| crystal | case | theory | remark | result |
|---|---|---|---|---|
| gas-phase reaction Rh(C2H4)(acac) + CH3OH → RhH(C2H4)(CH3O)(acac) | acac: acetylacetonate | ωB97M-V//ωB97X-D3(BJ) | this method missed its lab check on activation energies | 298 K activation enthalpy for the singlet channel measured from the separated-reactant asymptote 11.5 kJ mol⁻¹ |
| homogeneous gas-phase protolytic reaction between SiF2(OH)2 and H2O producing SiF(OH)3 and HF | - | PBE0-D3(BJ)//ωB97X-D3(BJ) | the same calculation in ωB97M-V missed its lab check on activation energies | 298 K activation enthalpy for the singlet channel measured from the separated-reactant asymptote 80.0 kJ mol⁻¹ |
| SiH2I2 + SiH(CH3)3 → SiH3I + SiI(CH3)3 (gas-phase ligand exchange) | - | r2SCAN-D4//ωB97X-D3(BJ) | not checked against measurements; part of the path wasn't followed, so the barrier may be higher | 298 K activation enthalpy for the singlet channel measured from the separated-reactant asymptote 126.1 kJ mol⁻¹ |
| gas-phase reaction RhF3 + NH3 → RhF2(NH2) + HF | - | CCSD(T)//ωB97M-V | not checked against measurements; the saddle lies below the separated products; the program warned about an electronic state; the reactants first form a complex; the barrier from the reactants' complex may be much higher | one-step enthalpic barrier at 298 K, measured from the isolated reactants -68.1 kJ mol⁻¹ |
| WH(CH3)5 + SiH4 → WH2(CH3)4 + SiH3CH3 (gas-phase ligand exchange) | - | PBE0-D3(BJ)//ωB97X-D3(BJ) | not checked against measurements | 298 K activation enthalpy for the singlet channel measured from the separated-reactant asymptote 21.9 kJ mol⁻¹ |
| abstraction reaction SiH(CH3)3 + Cl → SiH(CH2)(CH3)2 + HCl in the gas phase | - | ωB97M-V//ωB97X-D3(BJ) | this method missed its lab check on activation energies; the saddle lies below the separated products | ΔH‡ (298 K, doublet path, vs. separated reactants) -13.4 kJ mol⁻¹ |
| the gas-phase insertion SiCl4 + GeH2 → GeH2ClSiCl3 | - | r2SCAN-D4//ωB97X-D3(BJ) | the same calculation in ωB97M-V missed its lab check on activation energies | 298 K activation enthalpy for the singlet channel measured from the separated-reactant asymptote -7.5 kJ mol⁻¹ |
| homogeneous gas-phase protolytic reaction between InF3 and PH3 producing In(PH2)F2 and HF | - | PBE0-D3(BJ)//ωB97X-D3(BJ) | the same calculation in ωB97M-V missed its lab check on activation energies | 298 K activation enthalpy for the singlet channel measured from the separated-reactant asymptote -8.9 kJ mol⁻¹ |
| homogeneous gas-phase protolytic reaction between SiClF(CH3)2 and HF producing SiClF2CH3 and CH4 | - | PW6B95-D3(BJ)//ωB97X-D3(BJ) | the same calculation in ωB97M-V missed its lab check on activation energies | 298 K activation enthalpy for the singlet channel measured from the separated-reactant asymptote 136.1 kJ mol⁻¹ |
| the gas-phase protolysis AlF3 + PH3 → Al(PH2)F2 + HF | - | PBE0-D3(BJ)//ωB97X-D3(BJ) | the same calculation in ωB97M-V missed its lab check on activation energies; the saddle lies below the separated products | 298 K activation enthalpy for the singlet channel measured from the separated-reactant asymptote 68.7 kJ mol⁻¹ |
| the gas-phase protolysis SnClF + HF → SnF2 + HCl | - | ωB97M-V//ωB97X-D3(BJ) | this method missed its lab check on activation energies; the saddle lies below the separated products | 298 K activation enthalpy for the singlet channel measured from the separated-reactant asymptote -10.0 kJ mol⁻¹ |
| IrH(PF3)4 + NH2 → Ir(PF3)4 + NH3 (abstraction, gas phase) | - | ωB97M-V//ωB97X-D3(BJ) | this method missed its lab check on activation energies; strong spin-orbit coupling is left out | ΔH‡ (298 K, doublet path, vs. separated reactants) -4.1 kJ mol⁻¹ |